DFT results

GaZn5 (space group P-3m1)
functional: PET-MAD-S 1.6 (machine-learned potential)
volume: 15 Å³ per atom

Cd2BiSbO6 (space group R-3)
functional: PBEsol
hole mass (harmonic mean over directions): 1.400 m_e
shear modulus (Hill average): 61.77 GPa
Young's modulus (Hill average): 161.6 GPa
elastic constant C11: 257.0 GPa
elastic constant C12: 123.8 GPa

SrMg2O3 (space group Immm)
functional: PBEsol
remark: without LO-TO splitting
highest zone-center phonon frequency: 557 cm⁻¹

ScLiGa2 (space group R-3m, rhombohedral)
functional: PBEsol
volume: 17 Å³ per atom